Relaxed structures from a DFT study of one Ne atom in amorphous Zr2Al2O7

They can include metastable forms, forms that only their symmetry keeps from distorting, and reference structures, such as a clean host or a free molecule. Many lattices were held, and may come from another functional. Learned potentials proposed many of the starting structures, and made any amorphous part.

A cell of the film with one added Ne (20 Al, 1 Ne, 70 O and 20 Zr atoms), relaxed in r2SCAN+rVV10:
111
Lattice="10.8683 -0.01 0.0486 -0.01 10.9929 -0.0074 0.0486 -0.0073 10.4312" pbc="T T T"
O 6.894 6.113 0.038
O 3.813 6.166 0.241
Al 2.054 6.835 0.18
O 5.638 10.211 0.183
Al 2.677 1.71 0.346
O 2.545 8.603 0.31
O 0.297 7.317 0.411
Zr 7.638 10.005 0.517
O 2.011 3.314 0.904
O 10.758 4.711 0.991
O 6.44 3.759 1.173
O 9.4 8.977 1.195
Zr 3.907 10.071 1.474
Al 7.252 6.677 1.601
O 3.748 1.249 1.693
Zr 8.178 2.504 1.724
Zr 0.699 9.216 1.655
O 7.684 0.493 1.906
Al 10.659 6.258 1.876
O 1.869 6.102 2
O 7.133 8.411 2.134
Zr 4.006 6.061 2.175
O 4.406 8.155 2.241
O 8.887 6.463 2.275
O 10.181 2.509 2.366
O 2.169 10.162 2.48
Zr 1.033 3.729 2.57
O 4.381 4.073 2.752
O 6.057 6.027 2.756
Al 4.445 2.253 2.905
Al 6.208 4.184 2.995
O 10.314 10.286 3.043
O 5.312 10.504 2.998
O 6.215 2.199 3.131
O 0.148 7.728 3.06
O 7.996 4.045 3.221
Zr 8.978 8.573 3.355
Al 6.828 0.465 3.567
O 10.683 5.26 3.573
O 1.403 2.026 3.666
Zr 5.599 8.581 3.777
Zr 10.492 1.048 3.888
Al 8.932 5.339 3.997
O 8.484 1.499 4.064
O 3.449 6.617 4.141
O 2.237 4.39 4.245
O 7.421 9.779 4.241
Zr 1.412 6.441 4.388
O 3.896 1.997 4.501
O 8.307 6.908 4.656
O 5.983 4.173 4.955
Al 2.328 2.691 5.154
O 4.424 9.455 5.212
O 6.357 0.793 5.375
Zr 4.255 5.161 5.373
O 9.49 9.075 5.384
Zr 7.517 2.747 5.468
O 5.658 6.974 5.46
O 8.878 4.455 5.589
O 1.514 8.035 5.644
O 0.083 0.29 5.67
Zr 4.345 0.533 5.916
O 0.691 2.886 6.043
Al 7.32 7.106 6.093
O 2.48 1.198 6.311
O 1.12 5.706 6.328
Zr 7.976 10.322 6.403
O 3.284 3.782 6.45
Zr 0.234 9.383 6.475
O 8.574 1.305 6.586
O 6.849 8.668 6.797
Al 0.818 1.307 6.958
O 3.627 6.403 6.969
Zr 4.616 8.354 6.956
Al 0.93 4.19 7.173
Al 8.794 4.717 7.34
Al 1.811 7.034 7.391
O 4.808 1.853 7.453
O 7.641 3.408 7.556
O 7.859 6.255 7.58
O 4.588 10.283 7.624
O 9.528 9.785 7.823
O 0.204 7.755 7.93
O 2.732 8.556 7.942
O 1.163 10.759 8.004
Al 3.684 3.134 8.095
O 10.316 4.432 8.196
O 7.104 0.035 8.264
O 10.486 1.719 8.352
O 1.872 3.349 8.484
Zr 8.311 1.696 8.608
O 5.309 7.289 8.611
O 4.835 4.451 8.757
Al 4.029 6.036 8.856
O 2.171 6.155 8.96
Al 6.967 7.008 9.024
Zr 5.216 0.559 9.08
Al 2.239 9.704 9.197
Al 10.85 0.329 9.429
O 7.922 8.394 9.532
Zr 9.937 8.45 9.453
O 6.602 2.017 9.753
O 4.09 2.396 9.803
Ne 9.359 6.02 9.787
Zr 0.254 3.314 9.944
O 3.229 -0.005 9.989
O 9.144 0.1 10.009
Al 5.624 3.459 10.09
O 0.552 9.771 10.053
O 9.101 2.805 10.329
O 0.974 1.366 10.43

A cell of the film (20 Al, 70 O and 20 Zr atoms), relaxed in r2SCAN+rVV10:
110
Lattice="10.8683 -0.01 0.0486 -0.01 10.9929 -0.0074 0.0486 -0.0073 10.4312" pbc="T T T"
O 0.939 1.374 0.01
Al 2.068 6.826 0.183
O 5.655 10.218 0.201
O 3.86 6.183 0.252
O 2.536 8.595 0.333
Al 2.686 1.714 0.362
O 0.279 7.279 0.375
Zr 7.661 10.015 0.528
O 2.021 3.32 0.922
O 10.747 4.71 1.01
O 6.438 3.778 1.178
O 9.424 8.978 1.199
Zr 3.925 10.087 1.494
Al 7.326 6.674 1.596
O 3.769 1.268 1.706
Zr 8.193 2.521 1.733
Zr 0.716 9.221 1.654
O 7.708 0.506 1.922
Al 10.672 6.26 1.875
O 1.885 6.102 1.986
O 7.16 8.412 2.131
Zr 4.022 6.075 2.189
O 8.927 6.484 2.329
O 4.418 8.173 2.258
O 10.198 2.509 2.375
O 2.171 10.196 2.471
Zr 1.045 3.737 2.588
O 6.085 6.039 2.713
O 4.399 4.094 2.786
Al 4.464 2.269 2.922
Al 6.231 4.2 3
O 10.333 10.288 3.049
O 5.33 10.519 3.015
O 6.235 2.215 3.139
O 0.188 7.735 3.054
O 8.021 4.067 3.226
Zr 9.005 8.58 3.365
Al 6.85 0.481 3.581
O 10.712 5.267 3.596
O 1.411 2.046 3.698
Zr 5.624 8.592 3.786
Zr 10.506 1.051 3.893
Al 8.962 5.349 4.022
O 8.504 1.514 4.088
O 3.469 6.631 4.151
O 7.441 9.787 4.247
O 2.258 4.407 4.262
Zr 1.432 6.452 4.408
O 3.909 2.005 4.516
O 8.345 6.921 4.678
O 6.015 4.195 4.963
Al 2.345 2.714 5.18
O 4.456 9.456 5.234
O 6.376 0.805 5.386
Zr 4.282 5.172 5.381
O 9.517 9.095 5.388
Zr 7.542 2.763 5.497
O 5.695 6.984 5.462
O 8.905 4.464 5.619
O 0.106 0.316 5.683
O 1.543 8.052 5.657
Zr 4.365 0.544 5.932
O 0.713 2.92 6.081
Al 7.355 7.123 6.102
O 2.503 1.225 6.34
O 1.152 5.724 6.35
Zr 8.002 10.335 6.416
O 3.323 3.797 6.465
Zr 0.257 9.403 6.485
O 8.591 1.319 6.607
O 6.876 8.681 6.807
Al 0.837 1.331 6.976
O 3.672 6.42 6.982
Zr 4.668 8.36 6.98
Al 0.942 4.223 7.215
Al 8.822 4.737 7.38
Al 1.85 7.054 7.402
O 4.836 1.861 7.468
O 7.667 3.426 7.585
O 7.923 6.288 7.582
O 4.611 10.291 7.636
O 9.552 9.794 7.83
O 0.242 7.773 7.933
O 2.779 8.56 7.969
O 1.185 10.772 8.015
Al 3.7 3.139 8.108
O 7.12 0.043 8.272
O 10.335 4.499 8.263
O 10.501 1.738 8.367
O 1.89 3.369 8.507
Zr 8.324 1.702 8.63
O 5.381 7.265 8.639
O 4.86 4.449 8.778
Al 4.068 6.04 8.866
O 2.211 6.157 8.965
Al 7.052 7.003 9.031
Zr 5.231 0.558 9.095
Al 2.251 9.705 9.211
Al 10.862 0.333 9.436
O 7.938 8.439 9.52
Zr 9.955 8.423 9.461
O 6.616 2.008 9.781
O 4.097 2.392 9.81
O 3.245 -0.01 10.01
O 9.159 0.119 10.021
Zr 0.257 3.327 9.966
O 0.558 9.764 10.05
Al 5.631 3.444 10.104
O 9.111 2.807 10.344
O 7.248 6.07 10.438
